Calculated properties

1. Ba3SrSn4O12 (space group No. 25): SevenNet-l3i5 (machine-learned potential) formation energy -2.18 eV per atom
2. Mg3ZnGe4O12 (space group No. 5): PBEsol formation energy -2.07 eV per atom
3. MnS (space group No. 225): SevenNet-0 (machine-learned potential) (remark: not the ground state) formation energy -0.50 eV per atom [measured: MnS (alabandite, Fm-3m): formation enthalpy = -49 kcal/mol, or -1.06 eV/atom (298 K)]
4. GeAsSe (space group Pnna), sheet, 1 layer: PBEsol+D3(BJ) (remark: doubtful: it includes the strain energy of another functional's geometry) formation energy 0.05 eV per atom